| crystal | symmetry | functional | result |
|---|---|---|---|
| AgMnIrO₆ | P3̄1c, no. 163 | r2SCAN | main component Vzz of the EFG tensor at O -6.32 ×10²¹ V/m²; electric field gradient asymmetry η at the oxygen nucleus 0.69; unsigned quadrupole coupling constant (QCC) of O 3.91 MHz; highest nuclear quadrupole resonance frequency of oxygen 1.09 MHz |
| Tl2BaMnBr6 | P21/c | r²SCAN+U+rVV10 | volume per atom 33.4 Å³/atom |
| C₁₉H₂₀O₄ | P1, no. 1 | r²SCAN+rVV10 | elastic constant C44 11.0 GPa; elastic constant C55 5.0 GPa; elastic constant C66 3.1 GPa; elastic constant C14 -0.1 GPa; elastic constant C15 0.6 GPa; elastic constant C16 1.9 GPa |
| BaMn₂Se₃ | Cmcm, no. 63 | r²SCAN+rVV10 | electron effective mass along a 0.52 m₀; electron effective mass me* along the c direction 1.1 m₀; electron m* (∥ b) 1.2 m₀ |
| Sr₆AlRu₂O₁₂ | C2/m, no. 12 | r2SCAN | unsigned quadrupole coupling constant (QCC) of Ru 29.8 MHz; highest nuclear quadrupole resonance frequency of ruthenium 7.97 MHz |
| Sc₃SiN₂ | P6₃/mmc, no. 194 | r2SCAN | mean Bader basin volume V_Bader of Sc 9.6 Å³; mean Bader basin volume V_Bader of Si 25.4 Å³; mean Bader basin volume V_Bader of N 14.3 Å³ |
| CuPdPtS4 | Imma | r2SCAN | Fermi-level density of states 0.24 per eV per atom |
| C14H14N2O2S2 | P-1 | HSE06 | calculated smallest valence-to-conduction band separation at the same k-point 3.95 eV; calculated energy gap including spin-orbit interaction 3.95 eV |
| Ca5AuGa4 | P4/mmm | r2SCAN | mean Bader basin volume V_Bader of Ca 14.6 Å³; mean Bader basin volume V_Bader of Au 34.5 Å³; mean Bader basin volume V_Bader of Ga 33.4 Å³ |
| YFe₂Si₂ | I4/mmm, no. 139 | r2SCAN | interband imaginary permittivity ε″ at 3 eV 12; interband imaginary permittivity ε″ at 5 eV 7.5 |
| HfRhPdGa | I4̄m2, no. 119 | r2SCAN | main component Vzz of the EFG tensor at Hf -4.10 ×10²¹ V/m²; electric field gradient asymmetry η at the hafnium nucleus 0.00; unsigned quadrupole coupling constant (QCC) of Hf 334 MHz; highest nuclear quadrupole resonance frequency of hafnium 71.6 MHz; main component Vzz of the EFG tensor at Rh -4.60 ×10²¹ V/m²; electric field gradient asymmetry η at the rhodium nucleus 0.00 |
| MoRh₅ | Cmmm, no. 65 | r2SCAN | Fermi-level density of states 0.76 per eV per atom |
| SrSiN2 | I-42d | r2SCAN | conduction-band density-of-states effective mass 4.8 m₀; Nc at 300 K 2.6e+20 cm⁻³; gap to the next-higher conduction band 0.20 eV; mh* 1.4 m₀; valence-band density-of-states effective mass 3.0 m₀; valence band effective density of states Nv at 300 K 1.3e+20 cm⁻³ |
| Ho₉CSb₅O₄ | P4/n, no. 85 | r2SCAN | Ho-5d N(EF) per eV per Ho atom 0.061; C-2p N(EF) per eV per C atom 0.31; Sb-5s N(EF) per eV per Sb atom 0.001; Sb-5p N(EF) per eV per Sb atom 0.096; O-2p N(EF) per eV per O atom 0.013 |
| NaLi₂Ba₃H₉ | P3̄m1, no. 164 | r²SCAN shifted to the HSE06 gap | optical absorption edge at 1 μm⁻¹ (direct transitions only) 3.65 eV; calculated energy difference ΔE (absorption onset minus band gap) 0.47 eV; optical absorption edge at 10 μm⁻¹ (direct transitions only) 4.37 eV; absorption coefficient at 589 nm from direct transitions 0.00 per μm; limiting efficiency of a 0.5-micrometre-thick solar cell based on the direct absorption spectrum 0.6 % |
| TlIn₂Ga₃I₆ | C2/m, no. 12 | r²SCAN+rVV10 | E_form -0.40 eV per atom |
| Zr₅VRu₄ | P4/mmm, no. 123 | r2SCAN | Zr 4d electron count per atom (filled states) 2.9; occupied Zr 4d band center relative to the Fermi level -2.73 eV; V 3d electron count per atom (filled states) 3.8; occupied V 3d band center relative to the Fermi level -1.79 eV; Ru 4d electron count per atom (filled states) 7.4; occupied Ru 4d band center relative to the Fermi level -2.81 eV |
| (H₃O)Cl·5H₂O | Pbcm, no. 57 | HSE06 | calculated smallest valence-to-conduction band separation at the same k-point 6.83 eV; calculated energy gap including spin-orbit interaction 6.77 eV |
| Ca₅Ga₂Sn₅ | C2/m, no. 12 | r2SCAN | Ca-3d N(EF) per eV per Ca atom 0.33; Ga-4s N(EF) per eV per Ga atom 0.14; Ga-4p N(EF) per eV per Ga atom 0.41; Sn-5s N(EF) per eV per Sn atom 0.039; Sn-5p N(EF) per eV per Sn atom 0.37 |
| ordered ScMg₀.₅Zn₁.₅ | P3̄m1, no. 164 | r2SCAN | interband imaginary permittivity ε″ at 3 eV 14; interband imaginary permittivity ε″ at 5 eV 8.5 |
| NaBaNbSe₄ | P2₁/m, no. 11 | r²SCAN+rVV10 | unsigned quadrupole coupling constant (QCC) of Ba 28.2 MHz; highest nuclear quadrupole resonance frequency of barium 14.4 MHz; main component Vzz of the EFG tensor at Nb 3.60 ×10²¹ V/m²; electric field gradient asymmetry η at the niobium nucleus 1; unsigned quadrupole coupling constant (QCC) of Nb 27.8 MHz; highest nuclear quadrupole resonance frequency of niobium 4.24 MHz |
| CaIn | I4/mmm | r2SCAN | mean Bader basin volume V_Bader of Ca 15.9 Å³; mean Bader basin volume V_Bader of In 40.6 Å³ |
| Tl₂MnF₆ | Fm3̄m, no. 225 | r²SCAN+U | Tl 6s electron count per atom (filled states) 1.9; barycentre of the filled part of the Tl 6s band referenced to the valence band edge Ev -1.44 eV; Tl 6p electron count per atom (filled states) 0.4; barycentre of the filled part of the Tl 6p band referenced to the valence band edge Ev -2.91 eV; Mn 3d electron count per atom (filled states) 4.6; barycentre of the filled part of the Mn 3d band referenced to the valence band edge Ev -4.26 eV |
| ZrTiBi | Cmcm, no. 63 | r2SCAN | main component Vzz of the EFG tensor at Zr -6.15 ×10²¹ V/m²; electric field gradient asymmetry η at the zirconium nucleus 0.90; unsigned quadrupole coupling constant (QCC) of Zr 26.2 MHz; highest nuclear quadrupole resonance frequency of zirconium 7.04 MHz; main component Vzz of the EFG tensor at Ti 1.37 ×10²¹ V/m²; electric field gradient asymmetry η at the titanium nucleus 0.32 |